Computed values

crystal	functional	result
face-centered cubic Pb (100) on tetragonal AgLaOS (001)	r2SCAN+rVV10	shortest interfacial contact distance 2.79 angstrom
P4/nmm LaSF(001) on I-42d CdGeAs2(100)	r2SCAN+rVV10	work of separation W$_{sep}$ 0.864 J/m2; shortest interfacial contact distance 2.42 angstrom; interface dipole barrier -0.269 eV